Calculated properties

GaN, antisite N on the Ga sublattice, charge +2, Cs symmetry, local vibrational mode: the 2nd highest of 7
functional: r2SCAN
mode kinetic energy fraction on the defect N: 0.66
normalised kinetic energy distribution (KED) weight in the mode for a neighbouring N atom 1.30 Å away from the defect's N: 0.20
E_kin(atom)/E_kin(mode) for N at 1.41 Å from the defect N (larger ratio of 2 such atoms): 0.04
fractional contribution to the mode kinetic energy from the lesser contributor of 2 nitrogen atoms 1.41 Å from the defect's nitrogen: 0.04
angle between the c axis and the displacement of the defect N atom: 90 °

amorphous In-Zn oxide (In:Zn = 1:1), metal with a share of the trapped electrons at interstitial H (charge -1; with two electrons trapped on metals)
functional: HSE06 ΔSCF on r2SCAN geometries
remark: not checked against measurements; a learned potential made the glass; without the cell's charged background, about 0.2 eV higher per unit of positive charge; most sites may ionize in a larger cell; some sites aren't minima in HSE06; most sites include a lasting rearrangement of the glass; most sites are probably less stable than at charge +1
In 3d binding energy minus its mean value in the defect-free film (averaged over 21 In sites): -0.39 eV
lowest In 3d binding energy shift among 21 In sites with respect to the In average in the defect-free film: -1.05 eV
In 3d core-level shift (CLS) from the mean In 3d BE of the defect-free film, maximum across the 21 sites that are In: -0.06 eV
In 3d BE shift vs. the defect-free film's In mean (average of the 6 sites with 3 O as bonded neighbors): -0.30 eV
In 3d BE shift vs. the defect-free film's In mean (average of the 10 sites with 4 O as bonded neighbors): -0.42 eV
In 3d BE shift vs. the defect-free film's In mean (average of the 5 sites with 5 O as bonded neighbors): -0.42 eV